Calculated properties

r²SCAN predicts that the B-B pair (interstitial B) in Cu (Fm-3m) (108-site supercell, 3.96 Å apart, sharing 1 host neighbour, each B beside 6 Cu) has a change in the relaxation volume on pairing of 0.3 Å³, a largest displacement of a host atom of 0.32 Å, a Bader charge of B of -0.27 e and a shortest B-Cu distance of 1.91 Å.